Computed values

crystal, symmetry, case, method, remark, result
WMoN2, #164, +2.4% biaxial strain in the (0001) plane, DFT (PBE), -, cell length a 2.927 Å; lattice parameter c 5.665 Å; density 12.16 g/cc; ⟨d_NN⟩ 2.200 Å; minimum first-shell coordination distance d_min of Mo 2.214 Å; distance from molybdenum to the furthest atom in its first coordination sphere 2.214 Å
Rb6MnO4, P63mc, -, PET-OMat-S (machine-learned potential), not the ground state; without LO-TO splitting, highest Γ-point phonon frequency 395 1/cm
TaVN2, #25, "-3% uniaxial strain along [100], other dimensions held", DFT (PBE), -, ⟨d_NN⟩ 2.116 Å; minimum first-shell coordination distance d_min of N 2.096 Å; distance from nitrogen to the furthest atom in its first coordination sphere 2.160 Å
β-MnNi, -, -, DFT (PBEsol), -, magnetization M 2.16 μB per atom
LaZn2SnAs, #129, -, DFT (PBE), -, "near-Fermi-level density of states (DOS, window half-width ≈ 0.2 eV) 0.352 states/eV per atom"
Al2B3N4P, Cm, -, HSE06@PBE, -, calculated E_g 0.96 eV
VNbO4, #65, +1% biaxial strain in the (010) plane, DFT (PBEsol), -, mean atomic volume 10.9 Å^3/atom
SrGa2Se4, Cccm, +1.2% biaxial strain in the (010) plane, DFT-LDA, -, calculated minimum direct energy gap 2.002 eV
In2TeP, #74, at 2 GPa, PBE+D3(BJ), -, "near-Fermi-level density of states (DOS, window half-width ≈ 0.2 eV) 0.194 states/eV per atom"
Ta2Ru3Co3, #47, +2.25% shear strain between [010] and [100], r²SCAN+rVV10, -, calculated E_g 0.00 eV
MgCu3O4, #6, -, DFT (PBEsol), -, mean atomic volume 11.1 Å^3/atom
SrAl2SnO6, #123, -, SevenNet-l3i5 (machine-learned potential), -, minimum optical phonon frequency ω_min at the Γ point (imaginary modes negative) -229.5 1/cm
elpasolite Rb2KScF6, #225, -, DFT (PBEsol), -, effective mass of electrons 0.52 m_e
Mn3Fe9Co4, Pmmm, -, DFT (PBEsol), -, magnetization M 2.05 μB per atom
BaPbTiSnO6, #216, -, GW (G₀W₀@PBE), -, calculated minimum direct energy gap 3.968 eV
InAl2BSb4, #156, -, DFT-LDA, -, formation energy 0.15 eV atom⁻¹
GaAl2As3, #44, -2.4% uniaxial strain along [100], DFT (PBEsol), -, mean atomic volume 22.7 Å^3/atom
Ni9Al2Ge, #123, "+2.25% biaxial strain in the (100) plane, other dimensions held", r2SCAN meta-GGA, -, magnetization M 0.19 μB per atom
PbCdSe2, #31, -, WC, -, mean atomic volume 26.2 Å^3/atom
Si3C2Ge, #8, -, PET-OMat-S (machine-learned potential), -, mean atomic volume 13.3 Å^3/atom
LaNdO3, #156, -, SevenNet-0+D3(BJ) (machine-learned potential), without LO-TO splitting, highest Γ-point phonon frequency 427 1/cm
h-boron nitride, #194, "+3% uniaxial strain along [0001], other dimensions held", rev-vdW-DF2, -, strain-induced change in total energy 0.557 meV atom⁻¹; σ_uniaxial (tensile > 0) 0.900 GPa
Mg7Li, #187, -0.5% biaxial strain in the (0001) plane, PBE+D4, -, mean atomic volume 21.9 Å^3/atom
Sc6CdB2Sb, #123, on the lattice of Sc6InB2Sb, DFT (PBEsol), -, ⟨d_NN⟩ 2.484 Å; average of the 12 shortest interatomic distances from the Cd site 3.248 Å